NbV₂Ga₂ (space group P4/mbm), neutral vacant gallium site (Va_{Ga}), 30-atom simulation cell | HSE06 | density of states within about 0.4 eV of the Fermi energy: 0.514 states/eV per atom